Calculated properties

Ge dangling bond (backed by two Ge and one Si) with added SH near the interface of SiO2 on relaxed Si0.25Ge0.75(001), located in Si0.25Ge0.75, interface 2 at a distance of 0.5 Å by HSE (remark: one site in one model; one charge is only metastable; a lower structure may be missing; the passivant also bonds to other atoms; its depth differs with its charge; this method missed its lab check) → trap energy E_T − E_V for the +2/0 transition, with respect to the Si0.25Ge0.75 valence band -0.67 eV